r2SCAN with semicore states run on amorphous gallium zinc oxide with an atomic Ga:Zn ratio of 1:2, defect-free (remark: such values missed their lab check; a learned potential made the glass) finished: mean size of the quadrupole coupling C_Q of ⁶⁷Zn, highest of 7 quenched samples = 26.7 MHz, 1σ sample-to-sample spread in the mean absolute ⁶⁷Zn quadrupolar coupling constant C_Q across 7 quenched samples = 2.0 MHz, gallium-71 mean absolute C_Q (average of 7 quenched samples) = 16.6 MHz, mean size of the quadrupole coupling C_Q of ⁷¹Ga, lowest of 7 quenched samples = 15.4 MHz, gallium-71 mean absolute C_Q (max of 7 quenched samples) = 18.5 MHz, 1σ variation of the mean ⁷¹Ga C_Q magnitude across 7 quenched samples = 1.1 MHz
LAK on r2SCAN geometries run on amorphous indium zinc oxide with an atomic In:Zn ratio of 5:1, defect-free (remark: such values missed their lab check; a learned potential made the glass) finished: mean size of the quadrupole coupling C_Q of ⁶⁷Zn, highest of 7 quenched samples = 23.7 MHz, 1σ sample-to-sample spread in the mean absolute ⁶⁷Zn quadrupolar coupling constant C_Q across 7 quenched samples = 1.8 MHz